Simulation summary

Hf1 Pd1 (P4/nmm), (110) plane strained biaxially by +3%
functional: r2SCAN
calculated band gap: 0.00 eV

MgSiAsP (C2), C2 order
functional: SevenNet-0 (machine-learned potential)
bulk modulus: 64 GPa

Co1 Ir1 Mn1 Sn1 (F-43m)
functional: HSE06
bulk modulus: 153 GPa

Co1 Cs2 O6 Rb1 (Fm-3m)
functional: r2SCAN
remark: doubtful
mean distance to the nearest neighbour: 2.180 Å
mean distance from the Co site to its 6 nearest neighbours: 1.781 Å